* GeSe3 in P21/m: LDA density of states within about 0.2 eV of the Fermi level 0.170 states/eV per atom
* Sc2GeO5 in C2/c, +2% uniaxial strain along [010]: WC calculated band gap 4.15 eV
* Ti2MoRh in Pm-3m: r2SCAN formation energy -0.55 eV per atom
* Fe3CoPtNi7 in Pmmm: EAM (force field) volume 11.3 Å³ per atom
* orthorhombic ordered Ge0.375Si0.625 in Fmm2: WC (remark: doubtful: it includes the strain energy of another functional's geometry) formation energy 0.01 eV per atom
* Cr2HfTaC2N2 in C2/m: HSE12s magnetic moment 0.63 μB per atom
* Ti10B5CSi4 in Pm, -0.5% uniaxial strain along [100]: r2SCAN volume 13.3 Å³ per atom
* orthorhombic C2H6Cl5SeTa in Cmc2_1: rVV10 formation energy -0.74 eV per atom
* tetragonal ordered Hf0.4Zr0.6N in I4/mmm: r2SCAN volume 11.8 Å³ per atom
* rhombohedral BaAu4Sb2 in R-3m: HSE06 (remark: doubtful: it includes the strain energy of another functional's geometry) formation energy -0.41 eV per atom
* monoclinic Cu2MgCl4 in C2: HSE06 (remark: doubtful: it includes the strain energy of another functional's geometry) energy relative to the I-42m order -0.339 meV/atom
* tetragonal La2Mg5Si3 in P4mm: PBEsol volume 22.3 Å³ per atom